Calculated properties

Crystal, Symmetry, Theory, Remark, Result
LaHf2CuP4 (lanthanum hafnium copper phosphide), Cmcm, r2SCAN, "metallic, and in good metals electrons carry most of the heat", Pugh's ductility index (B/G) 1.78; compressional wave velocity 5.16 km s⁻¹; S-wave velocity V_S 2.92 km s⁻¹; Debye-averaged speed of sound 3.25 km s⁻¹; T_Debye 359 K; minimum lattice thermal conductivity 0.84 W/mK
ordered CuSe0.5S0.5, I-42d, r2SCAN, -, volume-specific absorption cross-section σ_abs/V of a small sphere in H₂O (400–700 nm) 62 μm²/μm³; volume-specific absorption cross-section σ_abs/V of a small sphere in H₂O (700–1350 nm) 3.2 μm²/μm³
intermetallic Ti8PdAu3, P4/mmm, r2SCAN, -, ε_1 at 633 nm -3.1; imaginary permittivity ε″ at 633 nm 27
Ag2MnF6, P-3, HSE06, -, calculated direct gap E_g^dir 2.94 eV
Bi3AsS3, P21/m, r2SCAN+rVV10, -, density-of-states mass m_d* for holes 0.47 m₀; effective valence band density of states (300 K) 8e+18 per cm³; ΔE(VB1–VB2) 0.15 eV
BaPdWO6 (barium palladium tungsten oxide), P312, HSE06, -, calculated bandgap 3.07 eV
NaCeTi2O6 (sodium cerium titanium oxide), R32, r2SCAN+U, -, atomic volume 11.4 Å³/atom
LaIrAl, Pbcm, r2SCAN, -, La 5d partial density of states at the Fermi level per eV per La atom 0.51; La 4f partial density of states at the Fermi level per eV per La atom 0.062; Ir 5d partial density of states at the Fermi level per eV per Ir atom 0.23; Al 3p partial density of states at the Fermi level per eV per Al atom 0.32